First-principles data

AgIr2S4 (space group P2/m); DFT (r2SCAN); lowest principal plasma energy 1.21 eV; solar absorption efficiency of a flat surface 72 %; luminous transmittance in daylight (200 nm film) 8 %; second-highest principal plasma energy divided by the highest 0.85
CsTl(IO3)2 (space group R3m); hybrid DFT (HSE06); calculated E_g (direct) 4.08 eV
BaHgTe2 (space group I41/amd); r2SCAN+rVV10 with independent particles and HSE06's gap, at long wavelengths; long-wavelength birefringence in the independent-particle approximation 0.518; n(0) (IPA) 2.82
In3Sb2Te3 (space group R-3m); r2SCAN+rVV10; net spin moment 0.00 μB per atom
BiGaO3 (bismuth gallium oxide) (space group Pm); DFT (r2SCAN); volumetric mass density 8.33 g/cm^3; atomization energy per atom 4.40 eV/atom
CaPtP (calcium platinum phosphide) (space group I41md); DFT (r2SCAN); average volume per atom 19.5 A^3/atom
SrSn4 (space group Cmcm); DFT (r2SCAN); frequency of the highest optical mode at q = 0 neglecting LO–TO splitting 154 cm⁻¹; frequency of the lowest-lying optical mode 33 cm⁻¹; in-phase vibration frequency of Sr and its periodic replicas 106 cm⁻¹
intermetallic Ti4Au3Cd5 (space group P4/mmm); r2SCAN+rVV10; volumetric mass density 10.09 g/cm^3; energy relative to competing phases 25 meV per atom; atomization energy per atom 3.39 eV/atom; DOS at E_F 0.36 per eV per atom